First-principles data

vacant As site near the boundary between HfO<sub>2</sub> and GaAs(110), IF 1, upper (110) GaAs face against HfO<sub>2</sub>, depth 3.1 Å in GaAs, NN: 4 Ga by HSE06 (remark: one site in one model; a metastable level; the defect moves or rebonds away from this site; not converged with the cell's size; this method missed its lab check; includes rebonding) -> vertical transition level relative to the valence band maximum of GaAs, q = -2 → -3 1.82 eV, relaxation energy after the vertical transition from charge -2 to -3 0.95 eV, vertical transition level relative to the valence band maximum of GaAs, q = -3 → -2 0.40 eV, relaxation energy after the vertical transition from charge -3 to -2 0.47 eV, offset ΔQ of the potential energy minima in the configuration coordinate diagram, -2/-3 23.3 amu^½ Å